## MgIr$_8$, thin (110)-oriented layer, thickness ≈ 12 Å, indexed as {100} in the underlying cubic cell, Pt substituted for the outermost Ir
HISS results
density of states within about 0.2 eV of the Fermi energy: 0.724 states/eV per atom

## Ag$_2$Zn$_2$Sn(100) in P4/mbm, film thickness 7.8 Å
HSE06 results
remark: doubtful
density of states within about 0.2 eV of the Fermi energy: 0.282 states/eV per atom

## CoNbGe$_2$(100) in P4/nmm, film thickness 7.4 Å
PBEsol results
density of states within about 0.2 eV of the Fermi energy: 0.659 states/eV per atom

## Hf$_3$RhCo$_2$ in Cmmm
optPBE-vdW results
density of states within about 0.2 eV of the Fermi energy: 1.047 states/eV per atom

## NpAsTe(100) in P4/nmm, film thickness 8.1 Å
PBEsol results
density of states within about 0.2 eV of the Fermi energy: 2.692 states/eV per atom
degree of spin polarisation around E$_F$: 89.67 %

## tin arsenide (SnAs), thin (100)-oriented layer, thickness: approx. 8 Å
r2SCAN results
density of states within about 0.2 eV of the Fermi energy: 0.494 states/eV per atom

## Mg$_3$RuRh$_2$Sn$_3$(10-10) in P-62m, film thickness 19.5 Å
HSE06 results
density of states within about 0.2 eV of the Fermi energy: 0.378 states/eV per atom

## Ir$_4$Co(10-11) in R-3m, film thickness 9.3 Å
PBEsol results
density of states within about 0.2 eV of the Fermi energy: 1.326 states/eV per atom
degree of spin polarisation around E$_F$: -7.58 %
max. atomic spin moment m$_s$: 1.547 Bohr magnetons

## Sr$_2$IrNiO$_6$ in I4/m
PBEsol results
density of states within about 0.2 eV of the Fermi energy: 0.406 states/eV per atom
degree of spin polarisation around E$_F$: 21.04 %
max. atomic spin moment m$_s$: 1.671 Bohr magnetons

## Ti$_3$TaRu$_4$ in P4/mmm
r2SCAN results
density of states within about 0.2 eV of the Fermi energy: 0.378 states/eV per atom

## Pt$_5$Cu$_4$ in I4/mmm
PBEsol results
density of states within about 0.2 eV of the Fermi energy: 0.942 states/eV per atom

## Ti$_4$TaN$_4$ in I4/m
r2SCAN results
density of states within about 0.2 eV of the Fermi energy: 0.393 states/eV per atom

## ordered Ba$_{0.5}$Sr$_{0.5}$F, thin (11-20)-oriented layer, ca. 9 Å thick, in the ordered crystal's own setting, outermost Ba sites occupied by Mg
r2SCAN results
density of states within about 0.2 eV of the Fermi energy: 0.391 states/eV per atom

## ZrCoSi(001) in Pnma, film thickness 7.0 Å
SG4 results
density of states within about 0.2 eV of the Fermi energy: 1.012 states/eV per atom

## Cs$_2$BiF$_6$ in Fm-3m
LDA results
remark: doubtful: the average over energy may be far from the value at the Fermi level itself, and can even change the other way
density of states within about 0.2 eV of the Fermi energy: 0.543 states/eV per atom

## Fe$_4$Pt$_2$Pd$_2$Ni, thin (100)-oriented layer, ca. 11 Å thick, in the ordered crystal's own setting, outermost Pd sites occupied by Mn
PBEsol results
density of states within about 0.2 eV of the Fermi energy: 0.874 states/eV per atom
degree of spin polarisation around E$_F$: -48.80 %
max. atomic spin moment m$_s$: 3.749 Bohr magnetons